- Lu3O4Br in P4/mmm, on the lattice of La3O4Br: PBEsol (remark: without LO-TO splitting) highest Γ-point phonon frequency 489 1/cm
- In5NP2As2 in R3m, at 3 GPa: PET-MAD-S 1.6+D3(BJ) (machine-learned potential) (remark: without LO-TO splitting) highest Γ-point phonon frequency 543 1/cm
- Zn4FeMn in P4/mmm: HSEsol (remark: doubtful; without LO-TO splitting) highest Γ-point phonon frequency 234 1/cm
- Ge2Sn5Si in Cmm2, -1.5% biaxial strain in the (001) plane: SevenNet-0 (machine-learned potential) (remark: without LO-TO splitting) highest Γ-point phonon frequency 338 1/cm
- BiIrTi in F-43m, at 2 GPa: SevenNet-0 (machine-learned potential) (remark: without LO-TO splitting) highest Γ-point phonon frequency 170 1/cm
- PdRb2TeSe in Imm2: r2SCAN+D3(BJ)-ATM (remark: without LO-TO splitting) highest Γ-point phonon frequency 214 1/cm
- Al2Ga2P3Sb in C2: LDA (remark: without LO-TO splitting) highest Γ-point phonon frequency 439 1/cm
- AlRu2Si2 in P-3m1, on the lattice of Co2AlSi2: HSE06 (remark: without LO-TO splitting) highest Γ-point phonon frequency 557 1/cm
- Al5AsSb4 in R3m: GAM (remark: without LO-TO splitting) highest Γ-point phonon frequency 342 1/cm
- Mo3TaS4Se4 in P3m1: GFN1-xTB (tight binding) (remark: doubtful: it relaxed to a cell whose proportions differ from the given one's by over 8%; without LO-TO splitting) highest Γ-point phonon frequency 396 1/cm
- AgRb2Br3Cl in Amm2: HSE06 (remark: without LO-TO splitting) highest Γ-point phonon frequency 236 1/cm
- VSr3PO8 in R3m, at 5 GPa: r2SCAN (remark: without LO-TO splitting) highest Γ-point phonon frequency 1050 1/cm